DFT results

tetragonal Ba$_{2}$RuPbS$_{6}$ (barium ruthenium lead sulfide) (P4/mmm) | MACE-MPA-0 (machine-learned potential) | volume: 26 Å³ per atom